Calculated properties

Crystal & Space group & Theory & Result & experiment \\
\hline
orthorhombic Al$_2$GeO$_4$ & Ama2 & HSE06, on the structure from r2SCAN & high-frequency dielectric constant (HSE06) 3.04 & - \\
rhombohedral CsBaBr$_3$ & R3c & r2SCAN+rVV10 & crystal density 3.72 g/cm3; signed distance to the hull of all other phases (positive above) 84 meV per atom; cohesive energy per atom 3.75 eV/atom & CsBaBr3 (phase not stated): density = 3.8 g/cm³ (single crystal, Eu-doped) \\
cubic TiTa$_3$N$_4$ & Pm$\bar{3}$m & r2SCAN & reflectivity difference ΔR between polarisations at λ = 633 nm 0 points; mean interband contribution to Im ε between 800 and 2500 nm 9.7; mean absorption cross section per unit volume of a small sphere in water at wavelengths from 700 to 1350 nm 0.62 μm² per μm³; mean absorption cross section per unit volume of a small sphere in water at wavelengths from 400 to 700 nm 13.7 μm² per μm³ & - \\
tetragonal ZnIn$_2$Se$_2$S$_2$ & P$\bar{4}$2m & r2SCAN+rVV10 & max. AOFM for longitudinal acoustic waves 22.51 10⁻¹⁵ s³/kg; max. Brillouin FOM (n⁷p²/ρv) 635 10⁻⁹ m² s/kg; pressure derivative of the average refractive index (dn/dP) 16.68 10⁻³ per GPa; maximum stress-optic coefficient 21.23 per TPa & - \\
K2Cu3US5 & Cmcm, orthorhombic & r2SCAN+rVV10 & crystal density 4.70 g/cm3; signed distance to the hull of all other phases (positive above) -21 meV per atom; cohesive energy per atom 4.39 eV/atom; DOS at the Fermi level 0.32 per eV per atom & - \\
rhombohedral CaMnSe$_2$ & R$\bar{3}$m & r2SCAN & maximum local magnetic moment 4.49 μB; saturation magnetisation μ_0M_s 0.00 T; ferromagnetic stabilization energy relative to the lowest competing magnetic order -5 meV per magnetic atom & - \\
PtAu3Ga2 & Cmc21 & r2SCAN & net magnetic moment μ 0.00 μB per atom & - \\
trigonal BaGeTeO$_6$ & P312 & r2SCAN+U & crystal density 5.44 g/cm3; signed distance to the hull of all other phases (positive above) -55 meV per atom & - \\